BaZnOS (11-20) (P3m1, #156), 8.0 Å slab by HSE12 -> CBM depth below vacuum 1.42 eV
MgMoFe4 (F-43m), Ti substituting for Mo, 1 in 4 by PBEsol+DMFT -> largest long-lived d-shell local moment in the paramagnetic state 1.102 μB, largest instantaneous d-shell moment m_inst 2.072 μB
Ta4Mo3 (11-20) (R3m, #160), 4.5 Å slab by PBEsol -> E_surf 2.88 J m-2
Ba2GeAs2 (P2_1/c, #14), substitutional In on the Ge site, 1/8 substitution by r2SCAN -> substitution energy E_sub 0.35 eV
IrNi4, (100) surface slab, approximately 8 Å thick, {310} in cubic notation by HISS -> magnetic moment per atom 1.00 μB/atom
SrLa3Al8 (P3m1) by AM05 -> N(E) within ~0.4 eV of EF 0.615 states/eV per atom
Ti10PtSb5 (I422, #97), neutral vacancy on the Ti sublattice (6-fold site), simulation box of 32 atoms by HSEsol -> N(E) within ~0.4 eV of EF 0.588 states/eV per atom
LiSc2NbO6 (R3, #146), substitutional Ti on the Nb site, 1/4 substitution by HISS (remark: doubtful: differences from other cells or methods may come from unequal k-meshes, smearings or other settings) -> maximum local spin moment 0.338 μB
HfZr4MoN6 (P3m1, #156), substitutional O on the N site (site 4 of 6), 1/24 substitution by LDA -> N(E) within ~0.4 eV of EF 0.423 states/eV per atom
TbTi2Ga4 (I4/mmm), (101) surface, 12.6 Å film by PET-OMat-S (machine-learned potential) -> E_surf 1.23 J m-2
Si4Sn3Ge (P-43m, #215), neutral Si on the Ge site, 32-atom supercell, elemental reference states by r2SCAN -> E_form 0.04 eV
InGa3Se3S (R3m, #160), neutral Ga on the Se site (site 1 of 3), 32-atom supercell, elemental reference states by r2SCAN+D3(BJ) -> E_form 3.20 eV
Cu2SiTe4 (I-42m, #121), neutral vacancy on the Cu sublattice, simulation box of 35 atoms by r2SCAN -> mean outward displacement of first-shell atoms from the defect site -0.153 Å, maximum host-atom displacement 0.164 Å
GdPd2O4 (I4_1/a, #88), neutral C in an interstitial position, simulation box of 28 atoms by HISS -> cell spin magnetic moment 26 μB, maximum local spin moment 6.933 μB
K2PdZnCdCl8 (Cm, #8) by PBEsol (remark: doubtful: the cell and its end members may not have kept one structure) -> formation energy referenced to the C2/m phases of K2PdZn2Cl8 and K2PdCd2Cl8 9.119 meV per atom
Nb2W5C2N5 (P-6m2, #187), substitutional Zr on the W site (site 1 of 3), 6.67% Zr substitution by PBEsol -> N(E) within ~0.4 eV of EF 0.288 states/eV per atom
Ta8Nb3 (110) (C2/m, #12), 4.4 Å slab by PBEsol -> E_surf 2.73 J m-2
CuCr2Te4 (I4_1/amd, #141), substitutional Bi on the Cu site, 1/4 substitution by SevenNet-0 (machine-learned potential) -> substitution energy E_sub 1.09 eV
Mn3FeBC3 (Pm) by MACE-MPA-0 (machine-learned potential) -> compression modulus 188 GPa
MnCo2Ni4 (Cm, #8) by PBEsol -> magnetic moment per atom 0.74 μB/atom
Sc5CSe4 (I4/m, #87), substitutional Cl on the Se site, 1/12 substitution by HSE06 -> N(E) within ~0.4 eV of EF 0.393 states/eV per atom
Sc6Pd4CuAg (I4/mmm, #139) by r2SCAN -> N(E) within ~0.4 eV of EF 0.663 states/eV per atom, formation energy referenced to the P4/mmm phases of Sc3Pd2Cu and Sc3Pd2Ag 6.261 meV per atom
Sc2Co12P7 (P-6, #174), neutral Co on the Sc site (12-fold site), simulation box of 42 atoms by PBEsol (remark: doubtful) -> mean outward displacement of first-shell atoms from the defect site -0.047 Å, maximum host-atom displacement 0.116 Å
YScCu2O4 (P-3m1, #164) by LDA (remark: doubtful: it includes the strain energy of another functional's geometry) -> ΔEf -2.57 eV atom⁻¹